When the (11-20) surface of mitrofanovite Pt3Te4 in R-3m (6.0 Å film) is calculated with DFT (r2SCAN), the mean density of states in a window of roughly ±0.2 eV centred on E_F is 0.543 states/eV per atom.
When Hg substituting for Al in Nb3Mo3PtAl in R3 (1 in 4) is calculated with r2SCAN+SOC, the mean density of states in a window of roughly ±0.4 eV centred on E_F is 0.980 states/eV per atom.
We ran DFT (PBEsol) on Mo_Zr in orthorhombic Zr2Zn3In3 intermetallic in Pmmm, No. 47 (substituted fraction x = 1/8) and found that its mean density of states in a window of roughly ±0.4 eV centred on E_F is 0.300 states/eV per atom.
We ran HISS on the (10-10) surface plane of rhombohedral K5LiSb2 (potassium lithium antimonide) in R-3m, No. 166 (d_slab = 5.1 Å) and found that its computed smallest direct gap is 0.551 eV.
We ran DFT (PBEsol) on neutral O_i in triclinic Ga7Al3 intermetallic in P-1, No. 2 (30-atom cell, Ga-rich growth conditions) and found that its formation energy is -2.92 eV.
When Zn_Mg (next to 1 Al, 4 Cu and 8 Mg) in tetragonal Mg2CuAl intermetallic in P4mm, No. 99 (substituted fraction x = 1/16) is calculated with hybrid DFT (HSE06) (remark: doubtful: it includes the strain energy of another functional's geometry), the energy of substitution is 0.04 eV.
We ran DFT (PBEsol) on monoclinic gadolinium scandate (GdScO3) in P21/m, No. 11 and found that its magnetization M is 1.40 μB/atom.
We ran DFT (PBEsol) on Fe2Co3Sb4 in Cm and found that its mean density of states in a window of roughly ±0.4 eV centred on E_F is 0.758 states/eV per atom, its electron spin polarization in an energy window around E_F is -19.96 % and its maximum site-projected spin moment is 2.433 μB.
When the (001) surface plane of tetragonal AuHf intermetallic in P4/nmm, No. 129 (d_slab = 12.5 Å) is calculated with rMS-RPBEl (remark: doubtful: it includes the strain energy of another functional's geometry), the surface formation energy is 2.37 J m⁻².
When I substituting for Te (site 2 of 3) in Mg2ZnTe3 in Cc (4.17% I) is calculated with hybrid DFT (HSE06), the computed width of the largest electronic gap close to E_F is 2.713 eV and the computed energy gap between occupied and unoccupied states is 0.000 eV.
When orthorhombic V5Ge (vanadium germanide) in Cmmm, No. 65 is calculated with DFT (PBEsol), the ΔH_f is -0.21 eV/atom.
When the (010) surface plane of monoclinic HgZn4S3Te2 in Cm, No. 8 (d_slab = 8.1 Å) is calculated with hybrid DFT (HSE06), the surface formation energy is 0.24 J m⁻².
When rhombohedral LiBaSr3B3N6 in R-3m, No. 166 is calculated with DFT (PBEsol), the mean atomic volume is 14.9 Å^3/atom.
When the (010) surface plane of monoclinic Cs2WO2F4 in C2/m, No. 12 (d_slab = 12.3 Å) is calculated with r2SCAN+rVV10, the IP is 5.88 eV.
We ran mBEEF on monoclinic InAlS2 (indium aluminum sulfide) in C2, No. 5 (remark: doubtful: it includes the strain energy of another functional's geometry) and found that its ΔH_f is -0.89 eV/atom.
We ran DFT (PBEsol) on orthorhombic La3Pd2Ge2 (lanthanum palladium germanide) in Immm, No. 71 and found that its mean density of states in a window of roughly ±0.4 eV centred on E_F is 0.856 states/eV per atom.